Computed values

According to WC, AuSbSn3 (P2_1/c) has an average DOS within approximately ±0.4 eV of the Fermi level of 0.432 states/eV per atom.

According to DFT-r2SCAN, Sr3Au9Ag2 (C2/m) has an average DOS within approximately ±0.4 eV of the Fermi level of 0.263 states/eV per atom.

At the DFT-r2SCAN level, Ca4Cu (Cc) shows an average DOS within approximately ±0.4 eV of the Fermi level of 0.873 states/eV per atom.

According to DFT-HSE06, S6Y5 (C2/m) has an average DOS within approximately ±0.4 eV of the Fermi level of 0.310 states/eV per atom.

At the DFT-PBEsol level, a neutral carbon vacancy (V(C)) (site 1 of 3) in C5Zr6 (C2/m) (supercell size: 33 atoms) shows an average DOS within approximately ±0.4 eV of the Fermi level of 0.334 states/eV per atom.

According to DFT-r2SCAN, Sb substituting for Sn in La3Pd2NiSn3 (P31m) (1 in 9) has an average DOS within approximately ±0.4 eV of the Fermi level of 0.441 states/eV per atom.

At the OFR2 level, CaCu2Mg2 (I4/mmm) shows an average DOS within approximately ±0.4 eV of the Fermi level of 0.464 states/eV per atom.

At the DFT-HSE06 level, cobalt incorporated on the iron sublattice (Co(Fe)) in FeNb2V3 (R-3m) (substituted fraction x = 1/4) shows an average DOS within approximately ±0.4 eV of the Fermi level of 0.612 states/eV per atom.

According to DFT-r2SCAN, PdPtNi2GeTi (P4mm) (remark: doubtful: the average over energy may be far from the value at the Fermi level itself, and can even change the other way) has an average DOS within approximately ±0.4 eV of the Fermi level of 0.456 states/eV per atom.

At the DFT-r2SCAN level, Ga2PtZr (Pnma) shows an average DOS within approximately ±0.4 eV of the Fermi level of 0.223 states/eV per atom.

According to DFT-HSE06, a neutral Ga vacancy (5-fold site) in Y2AgCu4Ga3 (P-4m2) (30-atom cell) has an average DOS within approximately ±0.4 eV of the Fermi level of 0.431 states/eV per atom.

At the BEEF-vdW level, a neutral palladium vacancy (V(Pd)) (next to 12 Au) in Au7Pd3 (C2/m) (supercell size: 30 atoms) shows an average DOS within approximately ±0.4 eV of the Fermi level of 0.368 states/eV per atom.